Relaxed structures from a DFT study of these cases:
- an O vacancy with 2 N in place of 2 O beside it near the interface of amorphous SiO2 on amorphous InGaZnO4
- an O vacancy near the interface of amorphous SiO2 on amorphous InGaZnO4

They can include metastable forms and reference structures, such as a clean host or a free molecule. Learned potentials proposed many of the starting structures, and made any amorphous part.

A periodic cell (Ga20In20N2O147Si35Zn20, charge +3, net moment 1 μB), relaxed in r2SCAN:
244
Lattice="11 0 0 0 11 0 0 0 26.3236" pbc="T T T"
Si 9.363 10.101 0.09
O 4.807 10.289 0.056
O 7.677 9.979 0.245
O 9.845 0.558 0.447
O 6.781 1.898 0.392
Zn 8.907 2.149 0.508
O 4.71 3.734 0.535
Zn 0.523 5.807 0.545
O 1.646 7.478 0.522
Ga 6.315 0.167 0.732
O 2.206 2.507 0.733
O 2.15 10.408 0.824
In 5.488 5.783 0.896
O 9.623 6.022 0.998
O 6.736 7.448 1.117
O 10.096 9.044 1.115
Ga 0.989 8.776 1.846
Zn 3.075 3.891 1.945
In 8.711 7.604 1.852
O 9.149 3.252 2.093
In 1.907 1.016 2.189
O 1.135 4.76 2.181
O 6.057 10.846 2.512
O 4.371 5.428 2.668
Zn 4.629 9.441 2.703
Ga 10.76 3.649 2.832
O 2.778 8.5 2.839
O 0.03 7.532 3.067
O 0.765 10.294 3.141
O 6.08 2.889 3.243
Zn 7.918 2.47 3.273
O 0.533 2.081 3.39
O 3.51 10.993 3.372
O 3.214 2.616 3.478
O 8.21 8.607 3.625
Zn 3.733 7.022 3.719
Ga 5.59 4.558 3.822
Zn 0.878 5.956 3.828
Zn 7.438 10.343 3.842
O 7.061 5.664 3.881
In 5.043 1.269 4.018
Ga 2.263 9.856 4.149
O 8.569 0.91 4.213
O 5.186 8.28 4.291
O 10.414 4.556 4.492
In 10.65 0.681 4.676
In 9.992 8.209 4.747
Zn 6.895 7.461 4.785
O 2.457 6.197 4.926
Ga 2.557 2.27 5.167
In 8.464 4.978 5.303
O 6.217 10.979 5.309
O 1.728 0.651 5.473
O 4.832 4.69 5.515
O 2.663 9.076 5.726
O 10.535 9.894 5.731
O 7.297 3.286 5.76
O 8.598 6.995 5.825
O 4.266 1.964 5.944
Zn 5.09 9.367 5.984
O 0.197 7.036 6.092
In 7.845 1.287 6.319
O 1.883 3.616 6.344
Zn 10.861 3.698 6.311
Ga 3.184 5.06 6.275
O 10.032 1.931 6.356
Ga 1.897 7.579 6.484
Ga 5.69 3.63 6.823
O 6.247 8.068 7.053
O 9.437 4.849 7.327
In 2.012 10.547 7.28
O 3.006 6.449 7.451
Ga 10.005 6.705 7.488
Ga 4.541 1.081 7.626
Zn 10.022 9.906 7.576
O 4.262 10.259 7.558
O 8.171 10.648 7.571
O 6.157 1.956 7.739
O 6.539 4.945 7.948
O 4.003 3.976 7.959
Ga 7.551 8.957 7.981
O 1.528 8.672 8.146
O 2.769 1.363 8.285
Zn 10.299 1.715 8.345
O 9.238 8.198 8.286
Ga 2.342 3.165 8.386
Zn 5.695 6.711 8.385
O 0.285 0.067 8.466
Ga 8.08 4.151 8.619
O 8.486 2.347 8.715
O 0.514 3.3 8.812
O 0.364 6.242 8.806
In 2.288 7.06 9.377
O 4.346 7.716 9.476
Ga 6.851 1.614 9.569
O 5.054 0.779 9.733
Ga 10.83 4.776 9.711
O 6.876 9.2 9.71
In 4.78 9.697 9.651
Zn 4.82 4.211 9.831
Zn 0.72 9.699 9.9
O 8.98 5.003 10.032
O 2.996 3.16 10.294
O 6.517 3.352 10.316
O 6.341 6.327 10.487
O 2.624 10.199 10.471
In 3.076 1.172 10.562
O 3.549 5.679 10.641
O 10.208 10.483 10.958
O 7.524 0.782 11.141
Ga 8.012 6.141 11.118
O 1.302 8.097 11.072
In 8.261 9.742 11.132
Ga 4.799 6.936 11.304
O 0.605 5.029 11.39
Zn 2.465 4.422 11.636
O 9.049 7.561 11.627
O 9.434 2.659 11.795
O 4.673 8.846 11.828
Ga 10.261 1.021 11.96
In 7.39 2.728 12.194
O 0.907 1.898 12.39
In 0.159 7.012 12.4
In 2.595 9.217 12.471
O 3.489 0.595 12.582
Zn 10.81 3.703 12.612
O 5.335 2.709 12.845
O 7.606 5.262 12.871
O 4.653 6.491 13.182
O 7.398 9.31 13.216
Ga 5.563 9.418 13.333
Si 4.699 1.31 13.401
O 9.684 0.07 13.534
O 2.824 4.632 13.54
O 2.104 7.269 13.521
O 5.885 0.253 13.592
O 10.359 5.557 13.647
Zn 8.501 7.776 13.598
O 1.198 10.25 13.761
N 7.612 6.099 13.931
Si 3.245 6.213 13.939
O 10.301 8.42 13.872
In 1.817 1.292 14.139
Zn 7.779 0.196 14.19
Si 10.665 9.941 14.246
O 8.002 2.187 14.274
O 4.074 9.244 14.434
In 4.498 3.819 14.569
O 3.863 1.832 14.71
O 10.576 3.25 14.675
Si 10.324 4.877 15.087
Si 9.061 2.805 15.328
O 6.199 4.288 15.418
Si 7.334 5.356 15.555
O 3.564 5.89 15.557
N 8.793 4.479 15.773
O 10.355 10.22 15.815
Si 4.2 9.519 16.049
O 1.513 1.369 16.108
O 0.371 5.516 16.097
O 5.367 10.617 16.189
O 7.839 10.863 16.353
O 9.481 1.74 16.462
O 6.994 6.616 16.559
O 4.81 8.198 16.73
O 2.847 10.115 16.684
Si 9.431 0.143 16.768
O 4.1 3.705 16.868
Si 3.654 5.282 17.095
Si 6.441 0.255 17.182
O 6.107 1.845 17.221
Si 2.311 0.575 17.251
Si 5.811 7.225 17.555
Si 0.638 5.485 17.693
Si 4.729 2.498 17.832
O 2.239 5.242 17.83
O 3.605 1.356 17.872
O 4.821 5.99 17.943
O 0.315 6.94 18.302
O 9.755 10.749 18.28
O 10.756 4.363 18.427
O 1.294 0.371 18.479
O 6.513 10.631 18.651
O 6.395 8.02 18.848
Si 10.864 0.529 19.21
O 5.132 3.122 19.249
O 10.197 1.987 19.282
O 2.51 7.853 19.467
Si 1.008 7.298 19.72
Si 6.068 9.432 19.666
Si 10.472 3.484 19.771
O 4.463 9.52 19.857
O 3.184 4.233 20.521
O 0.141 8.398 20.494
Si 4.734 3.838 20.643
O 9.234 4.07 20.648
O 1.115 5.95 20.595
Si 3.373 8.609 20.618
O 0.794 3.397 20.683
O 0.091 10.968 20.688
O 5.501 5.252 20.847
O 6.734 9.644 21.111
Si 1.758 4.584 21.156
Si 0.693 9.643 21.384
O 4.105 7.492 21.544
O 2.319 9.528 21.451
O 5.027 2.879 21.903
Si 5.107 6.309 22.018
Si 8.889 3.938 22.235
O 6.512 6.953 22.439
O 7.601 3 22.453
Si 6.91 10.29 22.628
O 6.226 0.755 22.728
O 1.881 4.729 22.747
O 8.998 7.963 22.815
O 8.522 10.519 22.799
Si 6.188 2.35 22.91
O 0.067 9.59 22.856
O 10.231 3.413 22.965
O 8.571 5.371 22.963
O 4.403 5.476 23.243
Si 7.915 6.846 23.201
Si 9.548 9.402 23.357
O 6.323 9.352 23.788
Si 2.967 5.03 23.893
O 5.832 2.786 24.445
Si 10.631 3.438 24.54
O 2.465 6.323 24.738
O 0.786 2.343 24.818
O 3.033 3.663 24.774
O 7.662 6.899 24.814
O 9.628 9.463 24.956
O 3.031 0.904 25.142
O 2.899 9.073 25.069
O 10.96 4.924 25.156
O 9.18 3.169 25.261
Si 2.292 2.353 25.429
In 8.774 5.259 25.633
In 6.293 8.452 25.606
Si 2.845 7.564 25.708
Si 3.204 10.456 25.899
Si 5.995 3.187 26.014
O 6.917 4.533 26.216
O 4.406 7.285 26.171

A periodic cell (Ga20In20N2O147Si35Zn20, charge +2, net moment 2 μB), relaxed in r2SCAN:
244
Lattice="11 0 0 0 11 0 0 0 26.3236" pbc="T T T"
O 6.834 4.562 0.03
Si 9.246 10.133 0.116
O 7.555 10.015 0.242
O 9.698 0.606 0.433
O 6.654 1.946 0.424
O 4.553 10.366 0.386
O 4.566 3.82 0.574
Zn 0.45 5.851 0.577
O 1.541 7.527 0.553
Zn 8.782 2.206 0.673
O 1.994 2.623 0.729
Ga 6.232 0.217 0.759
O 1.848 10.478 0.804
In 5.41 5.844 0.927
O 9.568 6.053 1.1
O 6.768 7.43 1.192
O 9.966 9.114 1.19
Zn 2.945 4.038 1.894
Ga 0.823 8.921 1.858
In 8.718 7.618 2.076
In 1.721 1.154 2.165
O 9.119 3.22 2.273
O 1.048 4.905 2.277
Zn 4.413 9.638 2.421
O 6.062 0.028 2.557
O 4.305 5.577 2.68
O 2.443 8.658 2.86
Ga 10.666 3.825 2.985
O 3.376 0.126 3.198
O 6.067 3.157 3.151
O 10.761 7.676 3.188
O 0.596 10.534 3.169
O 3.155 2.722 3.307
O 0.586 2.325 3.631
Zn 7.875 2.726 3.631
Zn 3.499 7.176 3.55
In 4.93 1.498 3.726
Ga 5.588 4.783 3.813
O 8.113 8.752 3.816
Zn 0.699 6.138 3.947
O 4.982 8.441 3.883
O 7.11 5.874 4.009
Zn 7.284 10.523 4.023
Ga 2.14 10.088 4.181
O 8.52 0.996 4.377
O 10.215 4.801 4.575
Zn 6.61 7.657 4.575
In 10.637 0.77 4.738
O 2.381 6.348 4.902
Ga 2.409 2.446 4.982
In 9.908 8.424 4.959
O 5.768 0.173 5.274
O 1.884 0.725 5.442
O 4.871 5.001 5.497
O 7.329 3.357 5.619
O 4.317 2.381 5.666
In 8.26 5.301 5.691
O 2.717 9.179 5.661
Zn 4.803 9.382 5.662
O 10.884 9.98 5.827
O 1.858 3.781 6.168
Ga 3.148 5.15 6.184
O 0.222 7.144 6.165
Zn 10.865 3.903 6.279
O 8.626 7.368 6.343
O 10.2 2.062 6.368
In 8.046 1.485 6.467
Ga 1.947 7.711 6.463
O 6.099 8.081 6.532
Ga 5.638 3.678 6.674
Ga 4.703 1.003 6.856
O 8.311 10.415 6.884
O 9.518 4.999 7.417
O 3.195 6.595 7.364
O 4.327 10.284 7.374
In 2.092 10.667 7.384
Ga 7.635 8.765 7.452
O 6.133 1.9 7.632
O 6.689 5.096 7.582
Zn 10.114 10.074 7.635
Zn 5.299 6.731 7.717
Ga 10.18 6.837 7.685
O 4.066 4.126 7.849
O 3.114 1.427 8.001
O 1.623 8.714 8.141
Zn 10.472 1.882 8.367
O 8.537 2.392 8.431
Ga 2.591 3.094 8.452
O 9.458 8.381 8.547
O 0.369 0.186 8.562
Ga 8.039 4.237 8.675
O 0.756 3.347 8.785
O 0.513 6.275 8.906
O 7.014 9.271 9.15
O 4.553 7.814 9.278
In 4.928 9.821 9.302
Ga 6.857 1.708 9.429
In 2.425 7.161 9.405
Zn 4.945 4.295 9.706
Ga 0.001 4.736 9.768
O 6.672 3.512 9.922
O 9.148 4.802 10.091
Zn 1.047 9.769 10.079
O 2.928 10.296 10.061
O 5.429 0.619 10.226
O 3.317 3.103 10.27
O 3.776 5.764 10.45
O 6.673 6.355 10.472
In 8.703 8.989 10.462
O 7.996 0.994 10.736
In 3.303 1.119 10.857
Ga 5.093 7.043 10.923
O 10.406 10.272 11.035
O 1.63 8.102 11.249
O 0.912 5.031 11.345
Ga 8.101 5.736 11.386
Zn 2.804 4.474 11.58
O 9.254 7.189 11.631
Zn 6.762 10.891 11.669
O 10.073 2.566 11.754
Ga 10.754 0.87 11.862
In 8.005 2.665 12.03
O 1.489 1.499 12.085
O 7.402 9.136 12.119
O 4.717 8.283 12.229
In 0.268 6.906 12.38
O 5.88 2.259 12.457
O 7.536 4.583 12.691
Zn 0.202 3.763 12.756
O 3.801 0.585 12.85
O 4.064 4.993 13.096
In 2.777 8.661 13.066
Zn 8.612 8.128 13.376
Si 5.196 1.171 13.495
O 10.419 8.68 13.523
O 10.326 5.444 13.563
O 2.065 6.663 13.61
Ga 5.851 8.941 13.626
O 6.118 10.83 13.573
O 10.358 0.544 13.837
O 1.923 3.903 13.786
In 5.752 3.947 13.824
In 2.388 1.707 14.038
O 8.072 1.908 14.023
O 1.529 10.095 13.964
Si 2.801 5.284 14.121
Si 10.966 9.983 14.323
N 7.124 7.75 14.527
O 4.659 2.183 14.643
Si 9.471 1.771 14.742
O 10.204 3.239 14.725
O 4.184 8.983 14.66
Si 10.008 4.872 15.04
O 5.983 5.409 15.164
O 3.26 5.488 15.642
N 8.539 5.429 15.685
Si 7.122 6.384 15.681
O 10.352 9.842 15.816
O 1.859 1.617 15.943
O 0.139 5.293 16.108
Si 4.139 9.51 16.216
O 9.591 1.274 16.262
O 5.375 10.537 16.29
O 2.771 10.241 16.64
O 7.858 10.464 16.732
Si 9.44 10.751 16.816
O 4.415 3.608 17.029
O 6.775 6.997 17.131
Si 2.409 0.751 17.178
Si 3.565 4.968 17.151
O 4.443 8.297 17.204
Si 6.477 0.053 17.347
O 6.293 1.668 17.434
Si 0.553 5.275 17.671
O 2.094 4.778 17.82
O 3.734 1.297 17.943
Si 4.92 2.389 17.956
Si 5.405 7.265 17.979
O 4.486 5.939 18.069
O 0.414 6.799 18.225
O 1.264 0.728 18.302
O 9.946 10.544 18.317
O 10.554 4.314 18.495
O 6.303 10.456 18.834
Si 10.921 0.539 19.15
O 10.065 1.889 19.346
O 5.216 2.96 19.441
O 5.879 7.907 19.396
O 2.435 7.912 19.535
Si 0.961 7.247 19.675
Si 10.323 3.403 19.812
Si 5.783 9.446 19.97
O 4.212 9.701 20.261
O 0.013 8.316 20.438
O 3.091 4.104 20.515
O 1.094 5.921 20.578
O 0.296 10.928 20.581
O 0.646 3.381 20.74
Si 4.648 3.758 20.711
O 9.069 3.954 20.691
Si 3.201 8.578 20.805
O 5.388 5.19 20.932
Si 1.68 4.537 21.145
Si 0.536 9.553 21.369
O 6.55 9.698 21.358
O 3.946 7.403 21.638
O 2.094 9.296 21.731
O 4.843 2.877 22.049
Si 4.995 6.266 22.077
Si 8.734 3.897 22.27
O 7.443 2.978 22.547
O 6.372 6.969 22.503
O 1.821 4.751 22.738
O 10.781 9.671 22.773
O 8.449 5.371 22.916
O 8.809 7.998 22.86
Si 6.67 10.328 22.858
O 5.997 0.787 22.989
Si 6.017 2.387 23.038
O 10.062 3.398 23.043
O 8.271 10.562 23.078
Si 7.791 6.815 23.213
O 4.339 5.454 23.342
Si 9.352 9.423 23.427
Si 2.869 5.051 23.916
O 6.029 9.383 23.989
O 5.686 2.913 24.541
Si 10.492 3.448 24.602
O 0.651 2.34 24.814
O 2.894 3.689 24.804
O 2.398 6.355 24.781
O 7.573 6.842 24.839
O 9.563 9.41 25.027
O 2.817 9.122 25.141
O 2.925 0.951 25.225
O 10.86 4.939 25.201
Si 2.144 2.394 25.441
O 9.073 3.205 25.394
In 6.306 8.387 25.696
In 8.692 5.288 25.759
Si 2.755 7.601 25.756
Si 3.018 10.504 25.989
Si 5.872 3.252 26.103
O 4.32 7.357 26.263

A periodic cell (Ga20In20N2O147Si35Zn20), relaxed in r2SCAN:
244
Lattice="11 0 0 0 11 0 0 0 26.3236" pbc="T T T"
Si 9.244 10.121 0.114
O 7.552 10.002 0.215
O 6.644 1.925 0.412
O 4.58 10.335 0.356
O 9.683 0.593 0.455
O 1.52 7.526 0.542
O 4.569 3.803 0.568
Zn 0.449 5.839 0.585
Zn 8.764 2.19 0.692
O 2.04 2.603 0.718
Ga 6.234 0.197 0.773
O 1.863 10.473 0.783
In 5.404 5.822 0.948
O 9.561 6.05 1.088
O 6.748 7.42 1.185
O 9.947 9.085 1.176
Zn 2.928 4.004 1.939
Ga 0.81 8.873 1.882
In 8.698 7.597 2.083
In 1.722 1.126 2.156
O 9.005 3.289 2.238
O 1.035 4.877 2.252
Zn 4.458 9.559 2.459
O 6.076 10.963 2.565
O 4.288 5.514 2.684
O 2.47 8.596 2.838
Ga 10.609 3.811 2.921
O 3.391 0.065 3.149
O 6.021 3.074 3.14
O 0.609 10.448 3.143
O 10.759 7.643 3.177
O 3.107 2.653 3.336
O 0.431 2.233 3.425
Zn 7.846 2.679 3.629
Zn 3.504 7.117 3.593
In 4.92 1.409 3.751
Ga 5.566 4.701 3.825
O 8.09 8.693 3.825
O 4.987 8.363 3.925
O 7.079 5.806 3.995
Zn 0.696 6.1 3.974
Ga 2.163 10.033 4.141
Zn 7.246 10.447 4.101
O 8.486 0.943 4.357
O 10.207 4.777 4.512
Zn 6.609 7.576 4.649
In 10.632 0.743 4.674
O 2.375 6.313 4.922
In 9.899 8.4 4.958
Ga 2.517 2.398 5.076
O 5.686 0.023 5.292
O 1.863 0.696 5.358
O 4.837 4.888 5.492
O 7.311 3.298 5.597
O 4.349 2.262 5.695
In 8.246 5.237 5.675
O 2.704 9.154 5.654
Zn 4.772 9.249 5.789
O 10.86 9.979 5.801
O 1.844 3.771 6.088
Zn 10.881 3.878 6.223
Ga 3.144 5.114 6.24
O 0.22 7.168 6.15
O 10.238 2.029 6.309
O 8.604 7.314 6.305
In 8.096 1.457 6.456
Ga 1.947 7.687 6.512
O 6.079 7.955 6.585
Ga 5.602 3.612 6.718
Ga 4.712 0.854 6.923
O 8.267 10.366 6.86
O 9.563 4.947 7.31
In 2.054 10.637 7.294
O 3.193 6.574 7.372
Ga 7.613 8.71 7.484
O 4.307 10.16 7.53
O 6.152 1.807 7.588
O 6.691 5.013 7.585
Zn 10.089 10.059 7.618
Ga 10.15 6.802 7.652
O 3.08 1.369 7.925
O 4.054 4.08 7.873
Zn 5.32 6.682 7.927
O 1.691 8.727 8.177
Zn 10.525 1.881 8.347
O 8.585 2.335 8.376
O 0.385 0.162 8.499
O 9.45 8.376 8.497
Ga 2.666 3.005 8.583
Ga 7.995 4.111 8.646
O 0.81 3.317 8.82
O 0.528 6.215 8.79
O 6.967 9.111 9.162
Ga 6.781 1.507 9.359
In 2.404 7.053 9.436
O 4.498 7.584 9.461
In 4.861 9.572 9.547
Ga 10.922 4.736 9.68
O 6.674 3.314 9.895
O 9.062 4.933 9.888
Zn 4.993 4.322 9.984
O 5.333 0.5 10.136
Zn 1.114 9.765 10.065
O 3.386 3.003 10.335
In 8.754 9.129 10.462
O 7.942 0.758 10.574
O 3.491 5.587 10.579
O 6.31 5.935 10.699
O 2.958 10.206 10.658
O 10.508 10.367 10.988
O 1.522 8.06 11.117
In 3.492 1.115 11.174
Ga 8.031 5.801 11.307
O 0.581 4.998 11.374
O 9.918 2.506 11.502
Ga 4.825 6.715 11.476
O 9.224 7.205 11.493
Zn 2.402 4.264 11.556
Zn 6.638 10.854 11.722
Ga 10.836 0.974 11.782
In 7.826 2.559 11.802
O 1.513 1.706 12.08
O 4.765 8.501 12.104
O 7.522 9.223 12.075
O 5.897 1.977 12.316
In 0.24 7.003 12.393
Zn 10.205 4.122 12.537
O 8.134 4.461 12.545
In 2.794 8.892 12.831
O 4.465 5.908 13.113
O 3.777 0.988 13.287
Zn 8.536 8.127 13.394
O 10.345 8.765 13.418
O 2.504 4.196 13.506
O 2.097 6.915 13.523
O 6.026 10.732 13.614
O 10.367 0.64 13.747
Si 5.367 1.228 13.673
O 10.326 5.723 13.73
Ga 5.817 8.809 13.735
O 1.486 10.166 13.836
O 8.146 2.066 14.024
In 2.215 2.157 14.025
Si 3.126 5.695 13.974
Si 10.942 10.034 14.206
N 7.067 7.617 14.409
O 10.35 3.329 14.564
Si 9.6 1.866 14.657
O 4.103 9.002 14.652
O 5.475 2.202 14.921
In 6.891 3.685 14.901
Si 9.933 4.967 15.101
O 5.801 5.326 15.402
N 8.346 5.158 15.567
O 3.202 5.678 15.593
Si 7.036 6.364 15.572
O 10.331 9.944 15.712
O 1.945 1.816 15.948
O 9.675 1.391 16.191
O 0.098 5.282 16.161
Si 4.1 9.562 16.181
O 5.329 10.609 16.311
O 2.739 10.338 16.599
O 7.855 10.649 16.674
Si 9.446 10.857 16.723
O 4.345 3.644 16.997
Si 3.6 5.082 17.041
Si 2.423 0.849 17.136
O 6.799 7.063 17.068
O 4.429 8.384 17.217
Si 6.455 0.131 17.328
O 6.29 1.748 17.492
Si 0.591 5.304 17.675
O 2.145 4.872 17.786
Si 4.884 2.465 17.941
Si 5.445 7.318 17.897
O 3.733 1.34 17.967
O 4.512 5.999 18.027
O 1.246 0.845 18.238
O 9.956 10.614 18.224
O 0.41 6.821 18.253
O 10.63 4.331 18.546
O 6.336 10.497 18.814
Si 10.923 0.586 19.087
O 10.05 1.915 19.369
O 5.197 3.049 19.422
O 5.893 7.937 19.355
O 2.442 7.909 19.568
Si 0.962 7.256 19.694
Si 10.345 3.421 19.835
Si 5.796 9.465 19.921
O 4.224 9.731 20.24
O 3.083 4.155 20.542
O 0.017 8.334 20.452
O 0.322 10.94 20.499
O 1.068 5.941 20.622
Si 4.643 3.818 20.703
O 9.087 3.984 20.71
O 0.652 3.379 20.791
Si 3.218 8.616 20.803
O 5.385 5.245 20.939
Si 1.668 4.558 21.17
Si 0.546 9.594 21.337
O 6.549 9.699 21.333
O 3.967 7.469 21.677
O 2.103 9.35 21.717
O 4.857 2.917 22.03
Si 5.003 6.311 22.089
Si 8.745 3.908 22.284
O 6.393 6.982 22.526
O 7.45 2.99 22.552
O 10.771 9.745 22.73
O 1.813 4.765 22.765
Si 6.657 10.328 22.829
O 5.989 0.795 22.942
O 8.464 5.378 22.948
O 8.84 8.009 22.865
Si 6.017 2.395 23.016
O 10.064 3.39 23.059
O 8.255 10.568 23.069
Si 7.815 6.832 23.231
O 4.341 5.484 23.346
Si 9.362 9.453 23.411
Si 2.88 5.053 23.924
O 6.019 9.392 23.973
O 5.685 2.893 24.528
Si 10.504 3.437 24.616
O 0.675 2.338 24.817
O 2.923 3.675 24.786
O 2.397 6.341 24.8
O 7.597 6.868 24.854
O 9.596 9.45 25.006
O 2.827 9.107 25.134
O 2.95 0.937 25.203
O 10.863 4.931 25.205
Si 2.175 2.383 25.436
O 9.089 3.185 25.408
In 6.276 8.39 25.691
In 8.688 5.272 25.759
Si 2.75 7.595 25.766
Si 3.038 10.492 25.982
Si 5.868 3.236 26.092
O 6.823 4.556 26.32
O 4.311 7.34 26.274

A periodic cell (Ga20In20N2O147Si35Zn20, charge +4), relaxed in r2SCAN:
244
Lattice="11 0 0 0 11 0 0 0 26.3236" pbc="T T T"
Si 9.358 10.102 0.102
O 4.769 10.289 0.125
O 7.67 9.989 0.249
O 6.782 1.909 0.389
O 9.849 0.554 0.469
Zn 8.913 2.147 0.474
O 4.708 3.742 0.548
Zn 0.526 5.811 0.53
O 1.646 7.477 0.514
Ga 6.311 0.18 0.722
O 2.192 2.508 0.724
O 2.096 10.393 0.805
In 5.49 5.796 0.895
O 9.627 6.017 1.005
O 6.738 7.46 1.127
O 10.088 9.043 1.128
Ga 0.986 8.781 1.822
Zn 3.088 3.89 1.925
In 8.711 7.596 1.862
O 9.189 3.235 2.071
In 1.88 1.012 2.158
O 1.16 4.767 2.17
O 6.072 10.886 2.511
Zn 4.627 9.469 2.622
O 4.384 5.444 2.672
Ga 10.791 3.65 2.812
O 2.779 8.513 2.813
O 0.051 7.533 3.062
O 0.755 10.298 3.15
Zn 7.955 2.447 3.234
O 3.504 0.022 3.323
O 6.134 2.916 3.28
O 0.578 2.099 3.42
O 3.259 2.656 3.48
O 8.232 8.617 3.64
Zn 3.752 7.049 3.693
Ga 5.603 4.582 3.817
Zn 0.911 5.963 3.809
Zn 7.443 10.349 3.824
O 7.071 5.697 3.881
In 5.045 1.296 3.983
Ga 2.283 9.867 4.116
O 8.588 0.907 4.218
O 5.2 8.319 4.226
O 10.435 4.559 4.469
In 10.668 0.667 4.67
In 10.034 8.222 4.739
Zn 6.91 7.492 4.782
O 2.486 6.207 4.929
Ga 2.554 2.276 5.139
O 6.221 0.015 5.292
In 8.489 4.984 5.253
O 1.748 0.651 5.47
O 4.867 4.714 5.525
O 2.698 9.097 5.695
O 7.343 3.314 5.844
O 8.662 6.99 5.826
O 10.542 9.896 5.762
O 4.272 1.985 5.932
Zn 5.089 9.415 5.904
O 0.268 7.045 6.085
In 7.858 1.269 6.316
O 1.883 3.619 6.33
Zn 10.872 3.674 6.262
Ga 3.191 5.029 6.252
O 10.052 1.908 6.356
Ga 1.978 7.582 6.454
Ga 5.688 3.609 6.819
O 6.247 8.054 6.923
O 9.467 4.838 7.29
In 2.007 10.538 7.263
O 3.227 6.505 7.401
Ga 10.046 6.691 7.44
O 4.282 10.227 7.539
Ga 4.546 1.047 7.574
Zn 9.98 9.9 7.592
O 8.114 10.596 7.598
O 6.148 1.932 7.724
O 3.982 4.001 7.953
O 6.46 4.938 8.017
Zn 5.287 6.692 7.953
Ga 7.54 8.857 7.959
O 1.601 8.64 8.126
O 2.796 1.344 8.283
Zn 10.329 1.71 8.336
O 9.247 8.142 8.296
Ga 2.369 3.149 8.425
O 0.285 0.031 8.464
Ga 8.095 4.149 8.509
O 8.496 2.342 8.673
O 0.537 3.265 8.849
O 0.445 6.19 8.755
In 2.314 7.059 9.376
Ga 6.871 1.578 9.514
O 4.412 7.664 9.474
In 4.822 9.646 9.628
O 5.105 0.702 9.726
Ga 10.855 4.765 9.698
O 6.908 9.021 9.722
Zn 4.947 4.316 9.797
O 8.985 5.024 9.95
Zn 0.75 9.708 9.907
O 3.04 3.141 10.306
O 6.51 3.254 10.327
In 3.165 1.15 10.544
O 2.649 10.185 10.472
O 3.5 5.704 10.66
O 6.281 6.052 10.75
Ga 8.022 6.267 10.873
O 10.23 10.465 10.973
O 7.549 0.715 11.082
O 1.296 8.091 11.069
In 8.283 9.719 11.097
Ga 4.784 6.919 11.333
O 0.584 5.008 11.409
Zn 2.475 4.388 11.635
O 9.039 7.553 11.622
O 9.408 2.636 11.802
O 4.672 8.822 11.827
Ga 10.261 1.004 11.97
In 7.357 2.598 12.155
O 0.88 1.899 12.436
In 0.196 6.985 12.415
In 2.594 9.219 12.466
O 3.49 0.593 12.592
Zn 10.8 3.671 12.611
O 5.338 2.699 12.893
O 7.54 5.348 13.047
O 4.663 6.5 13.237
O 7.389 9.271 13.226
Ga 5.556 9.398 13.335
Si 4.701 1.292 13.424
O 9.661 0.053 13.54
O 2.829 4.625 13.546
O 2.105 7.258 13.527
O 5.902 0.238 13.568
Zn 8.527 7.793 13.598
O 10.269 5.599 13.665
O 1.192 10.244 13.762
O 10.314 8.414 13.862
N 7.663 6.077 14.024
Si 3.245 6.205 13.963
Zn 7.773 0.178 14.231
In 1.823 1.271 14.155
O 7.99 2.196 14.275
Si 10.66 9.938 14.25
O 4.07 9.249 14.439
In 4.464 3.789 14.614
O 3.871 1.791 14.744
O 10.551 3.288 14.673
Si 10.31 4.905 15.102
Si 9.053 2.804 15.324
O 6.168 4.313 15.448
O 3.537 5.878 15.583
Si 7.301 5.335 15.721
N 8.778 4.491 15.806
O 10.345 10.214 15.818
O 1.506 1.377 16.12
O 0.351 5.553 16.104
Si 4.195 9.524 16.057
O 5.373 10.613 16.19
O 7.836 10.875 16.361
O 9.487 1.744 16.451
O 6.979 6.613 16.668
O 4.801 8.2 16.741
O 2.843 10.125 16.683
Si 9.432 0.146 16.777
O 4.083 3.703 16.889
Si 3.62 5.277 17.123
Si 6.433 0.259 17.195
O 6.095 1.849 17.228
Si 2.303 0.579 17.265
Si 5.758 7.242 17.627
Si 0.61 5.509 17.709
O 2.203 5.227 17.845
O 3.598 1.353 17.891
Si 4.719 2.495 17.857
O 4.774 5.997 17.979
O 0.309 6.969 18.31
O 9.748 10.757 18.287
O 10.706 4.392 18.418
O 1.284 0.367 18.487
O 6.505 10.635 18.662
O 6.344 8.034 18.909
Si 10.856 0.542 19.22
O 10.191 2.002 19.265
O 5.134 3.131 19.262
O 2.501 7.885 19.479
Si 1 7.325 19.733
Si 6.041 9.465 19.706
Si 10.451 3.5 19.764
O 4.437 9.571 19.886
O 3.176 4.247 20.511
O 0.128 8.421 20.505
O 9.211 4.075 20.641
O 1.111 5.971 20.597
Si 3.356 8.639 20.639
O 0.782 3.421 20.66
Si 4.726 3.858 20.653
O 0.076 10.992 20.701
O 5.491 5.274 20.846
Si 1.75 4.599 21.15
O 6.718 9.675 21.14
Si 0.675 9.665 21.4
O 4.099 7.516 21.55
O 2.3 9.549 21.476
O 5.013 2.902 21.914
Si 5.098 6.329 22.021
Si 8.877 3.948 22.23
O 6.501 6.973 22.449
O 7.59 3.013 22.457
O 1.875 4.725 22.741
Si 6.889 10.315 22.661
O 6.204 0.778 22.752
O 8.983 7.983 22.817
O 8.5 10.539 22.838
Si 6.175 2.373 22.919
O 10.228 3.425 22.949
O 0.048 9.615 22.87
O 8.566 5.384 22.956
O 4.394 5.484 23.238
Si 7.909 6.855 23.2
Si 9.532 9.416 23.372
O 6.288 9.379 23.816
Si 2.962 5.028 23.887
O 5.822 2.815 24.453
Si 10.627 3.445 24.523
O 2.462 6.318 24.738
O 0.779 2.346 24.805
O 3.031 3.66 24.771
O 7.661 6.901 24.816
O 9.621 9.458 24.973
O 3.022 0.899 25.148
O 10.955 4.927 25.149
O 2.903 9.071 25.065
O 9.171 3.177 25.239
Si 2.283 2.352 25.419
In 8.775 5.264 25.633
In 6.302 8.447 25.61
Si 2.846 7.56 25.701
Si 3.182 10.45 25.903
Si 5.993 3.201 26.021
O 6.92 4.542 26.234
O 4.408 7.288 26.169
